Calculated properties

CuRu3Al2 (P-3m1, no. 164) by PET-OMAD-S (machine-learned potential) -> lowest zone-center optical phonon frequency (negative if imaginary) 124.8 cm-1